Ta4V4FeCo3 (P422)
functional: DFT (r2SCAN)
crystallographic density Dx: 11.49 g/cm^3
mean distance to the closest neighbouring atom: 2.453 Å
a-axis length: 5.878 Å
unit-cell parameter c: 9.704 Å
average distance from Co to its 10 nearest neighbors: 2.503 Å
average distance from Fe to its 10 nearest neighbors: 2.498 Å